Calculated properties

[DFT (r2SCAN)] tetragonal scheelite BiO4V: bulk modulus = 138 GPa [experiment: BiO4V (C2/c): bulk modulus = 150 GPa]
[DFT (r2SCAN)] Gd2PbSe4 [P2/m]: density = 6.51 g/cm³, energy above competing phases = 27 meV/atom, cohesive energy = 4.69 eV/atom
[DFT (r2SCAN)] NdBiO2Br2 [P4mm] (remark: 4f levels left out): calculated band gap = 2.7 eV
[AMSET without the carriers' screening of phonons (r²SCAN's bands fitted to HSE06's, with spin-orbit coupling)] AgO6SbTe [P-31c]: share of polar phonons in the pure crystal's scattering of electrons at 600 K = 98 %, ratio of the best axis's peak power factor with electrons at 600 K by AMSET to the worst axis's at that doping = 1.5, peak power factor with electrons at 600 K by AMSET along the best axis = 2.5 μW/(cm K²), conductivity with 10¹⁹ electrons per cm³ at 600 K by AMSET = 25 S/cm, mobility with 10¹⁹ electrons per cm³ at 600 K by AMSET = 16 cm²/(V s)